Compound	Space group	Case	Theory	avg. NN distance rNN [Å]	Film thickness measured between the outermost atomic centers [Å]	Separation of the closest pair of atoms [Å]
tetragonal Ge3C(100) surface	P-4m2	slab thickness = 9.1 Å	PBEsol	2.142	8.639	1.925